Simulation summary

CdSnSeO₆ (P312, no. 149) by PBEsol+D3 → formation energy -0.99 eV/atom
Sc₃Pd₂Ag (P4/mmm, no. 123) by r2SCAN+rVV10 → formation energy -0.71 eV/atom